DFT results

| Compound | Case | Theory | Remark | Mean Ta polar displacement along the a axis [Å] | Mean Ta polar displacement ⟨ub⟩ [Å] | Mean Ta polar displacement along the c axis [Å] |
|---|---|---|---|---|---|---|
| perovskite modification of NaTaO3 | (110) film at +2% biaxial strain, space group Pna21, pseudocubic axes a ≤ b | LDA | not checked against measurements; functionals disagree on how polar it is | 0.000 | 0.000 | 0.027 |